Calculated properties

In3AlN3P(11-20) (P3m1) (3.5 Å film) was studied in HSE12 (remark: doubtful: this k-mesh is coarse for a metal), where its electron affinity (EA) equals 3.31 eV.